| Compound | Space group | Functional | Result |
|---|---|---|---|
| orthorhombic CaCuSn2 | Cmcm | r2SCAN meta-GGA | CIE 1976 lightness 78; a* coordinate in CIELAB color space 3; b* coordinate in CIELAB colour space -6; C* value in CIELAB color space 6 |
| tetragonal TiCu5Zn4 | P4/mmm | r2SCAN meta-GGA | average volume per atom 13 Å3/atom |
| monoclinic LiNpF4 | C2/c | r2SCAN meta-GGA | formation energy -3.8 eV/atom |
| orthorhombic Tl2PdBr2Cl2 | Cmmm | r²SCAN+rVV10 shifted to the HSE06 gap | a-axis refractive index at 589 nm 2.27; refractive index at 589 nm for light polarized along b 2.25; refractive index along the c axis at 589 nm 2.04 |
| monoclinic Ir2Ga5 | C2/c | r2SCAN meta-GGA | Ir 5d PDOS per atom integrated over occupied states 8.1; E_F-referenced center of mass of the occupied Ir 5d partial DOS -3.52 eV; Ga 4s PDOS per atom integrated over occupied states 1.1; E_F-referenced center of mass of the occupied Ga 4s partial DOS -7.01 eV; Ga 4p PDOS per atom integrated over occupied states 2.0; E_F-referenced center of mass of the occupied Ga 4p partial DOS -4.55 eV |
| tetragonal Rb2K2SI2 | I4/mmm | r²SCAN+rVV10 | hole effective mass in the ab plane 1.1 m₀ |
| NbCo2Rh | P4/mmm | r2SCAN meta-GGA | average Bader volume of Nb 12.2 Å3; average Bader volume of Co 11.9 Å3; average Bader volume of Rh 16.1 Å3 |
| trigonal Sr2IrIn6 | P-3m1 | r2SCAN meta-GGA | real dielectric function ε_1(633 nm) -11; imaginary permittivity ε″ at 633 nm 18 |
| hexagonal DyAuIn | P-62m | r2SCAN meta-GGA | (ρλ)_max (worst transport axis) 76.3 ×10⁻¹⁶ Ω m² |
| tetragonal Sc5Si2Te | I4/mcm | r2SCAN meta-GGA | volume scaling exponent of the magnetic moment 0.12; B 82.2 GPa |
| hexagonal Sc3RuGa3Si2 | P-62m | r2SCAN meta-GGA | electric field gradient V_zz at Si -2.62 ×10²¹ V/m²; asymmetry parameter of the electric field gradient at Si 0.00 |
| hexagonal AgAu3Zn5 | P6_3/mcm | r2SCAN meta-GGA | (ρλ)_max (worst transport axis) 15.4 ×10⁻¹⁶ Ω m² |